Computed values

| formula | space group | functional | remark | net spin moment [μB per atom] |
|---|---|---|---|---|
| Ni4Cu4Bi3Sb | Fm-3m | DFT-r2SCAN | - | 0.00 |
| GeSbO3(AsO4) | #4 | r2SCAN+rVV10 | - | 0.00 |
| LiGeSeS | P1 | r2SCAN+D4 | - | 0.00 |
| Nd3AsSe3 | #161 | r2SCAN+rVV10 | 4f moments left out | 0.00 |
| ScTaN | #129 | HSEsol | - | 0.00 |
| LuSeI | #59 | DFT-HSE06 | - | 0.00 |
| CaY2Sb2Te | #139 | r2SCAN+rVV10 | - | 0.00 |
| strontium pyrotantalate | #36 | DFT-r2SCAN | - | 0.00 |
| Ni10Zn8GeAs2 | #164 | DFT-r2SCAN | - | 0.00 |
| Co4AlN5 | I-4 | DFT-r2SCAN | - | 0.00 |
| Mo2Te3 | #11 | rev-vdW-DF2 | - | 0.00 |
| KBa11Mn23BP24 | #8 | HSEsol | the magnetic order is undecided | 0.08 |
| Er4BiSb3 | #221 | DFT-r2SCAN | 4f moments left out | 0.00 |
| Sr8Ti7SiO24 | R-3 | DFT-r2SCAN | - | 0.00 |
| Ca2IrPd7Al2 | Pmmm | DFT-r2SCAN | the magnetic order is undecided | 0.00 |
| Hf6Sn3C4 | #187 | DFT-r2SCAN | - | 0.00 |